* chalcopyrite ZnSnP2 (space group #122), Pd_Sn center, 1 in 8: HSE06 (remark: doubtful: it includes the strain energy of another functional's geometry) substitutional energy 1.9 eV
* hexagonal ScCu5 intermetallic (space group #191): r2SCAN+D3(BJ)-ATM electronic DOS in a window of about ±0.4 eV centered on the Fermi energy 0.541 states/eV per atom
* trigonal molybdenum arsenide MoAs (space group #156): r²SCAN cell parameter a 3.349 Å, cell length c 3.324 Å
* orthorhombic HfTa5Mo6 intermetallic (space group #71), (001) facet, 13.6 Å film: PBEsol electronic DOS in a window of about ±0.2 eV centered on the Fermi energy 0.909 states/eV per atom
* tetragonal HfZrAuAg intermetallic (space group #99), (110) facet, 9.8 Å film: HSEsol calculated band gap Eg 0.0 eV
* monoclinic In3GaTe3Se (space group #8): PET-OMat-S (machine-learned potential) ΔEf -0.4 eV/atom
* LaIr2PdAl4 (space group R-3m): PBEsol electronic DOS in a window of about ±0.4 eV centered on the Fermi energy 0.402 states/eV per atom
* cubic Hf4SiGe3 (space group #221): MS2 (remark: doubtful: it includes the strain energy of another functional's geometry) mixing energy relative to HfSi and HfGe in the Fm-3m structure 0.157 meV/atom